non-crystalline InGaZnO4 formed by cooling at 270 kelvin per picosecond, O atom (neighbours Zn at 1.92 Å (which has 4 O), Zn at 2.08 Å (4 O), In at 2.16 Å (5 O), In at 2.28 Å (5 O); 3.24 Å from the defect) at an O vacancy (charge +2; the missing O was bonded to 1 In, 1 Ga and 1 Zn; nearest metals In at 2.6 Å, Zn at 2.7 Å, Zn at 2.8 Å, Ga at 2.9 Å and In at 3.1 Å)
functional: LAK on r²SCAN geometries
remark: such values missed their lab check; a learned potential made the glass; includes a lasting rearrangement of the glass; the sign means little, as η is near 1
nuclear quadrupole coupling constant C_Q of ¹⁷O: 2.18 MHz
ηQ: 0.89